initially bare cubic TaN(100), then modified (added F: 7.8 per nm²), recoil ejection of F from the surface, kick along the outward normal to the F atom, which has 1 F-Ta bond to the surface and is outermost, 0.77 nm² cell at 0 K | r²SCAN | length of its F-Ta bond to the surface (before the kick) 1.89 Å | Bader charge of the kicked F (before the kick) -0.63 e | mean Bader charge of the Ta bonded to it (before the kick) 2.33 e